Calculated properties

Calculations on the gas-phase reaction WCl5 + HBr → WBrCl4 + HCl with CCSD(T)//ωB97X-D3(BJ) (remark: the same calculation in ωB97M-V missed its lab check on activation energies; strong spin-orbit coupling is left out; its basis overbinds saddles with such heavy atoms, so the barrier is probably too low) yield a doublet TS enthalpy relative to isolated reactants (T = 298 K) of 6.0 kJ mol⁻¹.
With HSE06 band edges on the r²SCAN+rVV10 line-up, we obtain for FE Hf0.5Zr0.5O2(001) (Pca2_1) between Si-terminated CoSi2(001) plates with no voltage across them (8 cation planes thick, ordered alloy, fluorite-type CoSi2 strained to fit the film, abrupt single-domain model, polarization counted from cubic fluorite, with 1/2 H added for each outermost cation at its top interface, polarized away from the top interface) (remark: this method missed its lab check; the electrode is strained by up to 5.1%) a Schottky barrier for electrons ΦBn (P away from the contact) of 1.81 eV, an electron barrier height for polarization directed toward the interface of 1.95 eV, a Schottky barrier for holes ΦBp (P away from the contact) of 3.93 eV and a hole barrier height for polarization directed toward the interface of 3.79 eV.
With PBEsol ΔSCF on r²SCAN+rVV10 geometries, we obtain for a surface Hf atom (bonded to 6 O, and to N of the adsorbate; 1.3 Å below the adsorbate-free surface's top heavy atom; one of 2 alike) beside reacted benzotriazole (split into C6H4N3 (on Hf) and H (on O)) on bare monoclinic HfO2(-111) (coverage 0.76 per nm²) (remark: its lab check passed, but had no case like this; other products may be lower; less sure for a transition metal in a compound) a Hf 4f7/2 core-level shift with respect to the substrate line of -0.07 eV.
Calculations on Ta diffusing interstitially in NbB2 in P6/mmm with RPBE on r²SCAN geometries (remark: not checked against measurements) yield a migration barrier within the (001) plane of 1.21 eV, an Em (3D), upper bound of 2.26 eV and a highest saddle-point energy along the Ta diffusion path relative to bulk Ta of 12.10 eV.
With PBEsol on r²SCAN geometries, we obtain for one impact of a neutral 5 eV H atom on free monolayer of h-BN (incident along the normal, aimed at a point 0.1 Å from the highest B atom, on a line that passes 0.10 Å from B at the top and 1.38 Å from N at the top, slab at 0 K, at the moment of the greatest force on the projectile) (remark: not checked against measurements; one trajectory, not a mean) a system potential energy measured from that of the unperturbed target and the free projectile of 4.53 eV.
With r²SCAN molecular dynamics, we obtain for the recoil ejection of SiF2 from the surface of initially bare α-quartz SiO2(0001), closed by siloxane bridges, then modified (added HF: 4.9 per nm²) (kick along the outward normal to the group SiF2 as a whole, which has 2 Si-O bonds to the surface and whose Si lies 1.34 Å below the highest atom, 1.44 nm² cell at 0 K, one trajectory after a recoil of 17.77 eV, the departing fragment being the kicked atoms with any ligands that hung on them, less any that have broken away) (remark: may be off, as the trajectory didn't conserve energy well) a vertical rise of the escaping fragment at 214.95 fs of 3.51 Å, a vertical rise of the escaping fragment at 267.45 fs of 4.00 Å and a vertical rise of the escaping fragment at 325.45 fs of 4.51 Å.
With r²SCAN, we obtain for a Pd-on-Al substitution (Pd_{Al}) in wurtzite AlN (net spin 2 μB at charge -1 and 1 μB at charge -2) (remark: such values missed their lab check) an emission FWHM at 0 K for electron capture in charge state -1 of 0.43 eV and an emission FWHM at 0 K for hole capture in charge state -2 of 0.45 eV.
With r²SCAN, we obtain for cleavage fracture on (010) planes in TiSi in Pnma (FeB-type structure, axes b < c < a, cut between atomic planes 1.82 Å apart, with Ti and Si outermost on both sides) an unrelaxed separation energy at an opening displacement of 1.4 Å of 3.410 J m⁻², an unrelaxed separation energy at an opening displacement of 1.9 Å of 3.904 J m⁻², an unrelaxed separation energy at an opening displacement of 2.6 Å of 4.225 J m⁻², an unrelaxed separation energy at an opening displacement of 3.6 Å of 4.386 J m⁻² and an ideal work of separation (rigid, fully separated) of 4.448 J m⁻².
With HSE06+D3(BJ)//r²SCAN+rVV10, we obtain for a 6-atom Ni cluster on bare wurtzite ZnO(10-10) (unreacted with the surface) (remark: the same calculation in r2SCAN+rVV10 missed its lab check) an energy of the heaped or upright form relative to the flat-lying form of 0.56 eV.
Calculations on C diffusion along the [1-100] symmetric tilt boundary with a (11-21) boundary plane in hcp Ru with GGA-PBEsol (remark: the same calculation in r2SCAN missed its lab check) yield an activation energy for diffusion along [1-100] (including any defect formation energy) of 1.23 eV, an activation energy for diffusion along [11-2-6] (including any defect formation energy) of 1.23 eV, a minimum activation energy over directions, referenced to bulk diffusion of -0.35 eV and an Ea,gb(min) − Ea,bulk + ΔE_seg of -0.68 eV.
Calculations on cobalt at the coherent interface between copper (111) and bilayer hexagonal BN (one solute atom per 0.66 nm², matched at 1:1 surface cells, rotated by 0°, BN strained by 0.7% and 0.7%) with rev-vdW-DF2 (remark: not checked against measurements; an idealized interface, with no sites tried inside the BN) yield a solute segregation energy to the lowest-energy site from a substitutional site in bulk Cu (negative if bound) of 0.04 eV.
With RPBE on r²SCAN geometries, we obtain for Hf diffusion via vacancies in Al3Ni2 in P-3m1 (on Al's site, paired with a vacancy of Al) (remark: not checked against measurements; the host rearranges differently round the pair and the lone vacancy; in the lowest pair an atom of Ni has filled the Al vacancy and left its own site empty) a solute–vacancy binding energy (positive = attractive) of 0.64 eV.